When a dangling bond of O3≡Si• type near the SiO₂/Si₀.₇₅Ge₀.₂₅(001) interface (Si₀.₇₅Ge₀.₂₅ strained to Si) (3.6 Å into the amorphous SiO2 from interface 2, total charge 0, reaction: Si-H + NH3 → Si-NH2 + H2) is calculated with RPBE (remark: one path at one site in one model; the products have a lower arrangement; not checked against measurements), the final-state energy relative to the isolated neutral passivated site and gas-phase NH₃ is 0.36 eV.